Calculated properties

| crystal | symmetry | method | remark | UN–HfN mixing energy (Fm-3m endmembers as reference) [meV atom⁻¹] |
|---|---|---|---|---|
| U3HfN4 | Pm-3m | LDA (VWN) | doubtful: it includes the strain energy of another functional's geometry | -5.270 |